First-principles data

rock-salt PbSe (space group Fm-3m); r²SCAN+rVV10; bulk elastic modulus 55 GPa; vs experiment: bulk modulus = 54.1 GPa (298 K)
AuCu3-type TmPt₃; r2SCAN (remark: 4f moments left out); net magnetization 0.00 μB per atom